Calculated properties

bare Pt(111) surface, one impact of a neutral 14.3 eV Xe atom, polar angle of incidence 45°, impact parameters of 1.59 Å and 1.69 Å with respect to two first-layer Pt atoms, surface temperature 0 K, depth counted downward from the top host atom by r²SCAN molecular dynamics (remark: one trajectory, not a mean) -> gain in potential energy (at 1.3 fs) -0.07 eV, gain in potential energy (at 16.5 fs) -0.11 eV, gain in potential energy (at 30.6 fs) -0.10 eV, gain in potential energy (at 44.8 fs) 0.06 eV, gain in potential energy (at 59.1 fs) 0.63 eV, gain in potential energy (at 74 fs) 2.72 eV